Ga5As3Sb2(100) slab (I-4m2, No. 119), 4.1 Å film; HSE; calculated band gap 1.54 eV; vs measured: GaAs0.6Sb0.4 (alloy, F-43m): band gap = 0.95 eV (298 K, E0 transition; flash-evaporated films and bulk samples, optical measurement)